Compound, Method, Result
a Σ19(331) grain boundary in Co with F for its roomy atom, r²SCAN (our DFT code), specific resistance 1.542 fΩ m²
"Si⁰→Si¹⁺→O diffusion step of antimony at the (001)-oriented Si/SiO₂ boundary (interface model B, entry no. 66, Si–Si = 2.44 Å, Si–O–Si = 167°)", "r²SCAN (CP2K, relaxed, arrangements: 3, basis: TZVP, cutoff ry: 1200, force limit: 0.025, spin orbit: False)", formation energy E_f relative to the atom in bulk crystalline Si 1.33 eV
"Sn-doped a-Ni₀.₅₀(Si,Ge)0.50/Si₀.₅Ge₀.₅ contact stack (sample 2, dopant substituted for Ge at site 1 of the amorphous film, local environment of 4 Ni and 2 Si)", "r²SCAN (VASP, relaxed)", energy change on segregation from the bulk -0.09 eV; change in electron Schottky barrier height -0.028 eV; dopant-induced volume change ΔV 6.36 Å³
oxygen on Fe(110) at +2% strain, "r²SCAN (VASP, four layers)", E_ads(O) at 1/4 ML -3.70 eV; adsorption energy of oxygen on increasing the coverage from 1/4 to 1/2 ML -2.51 eV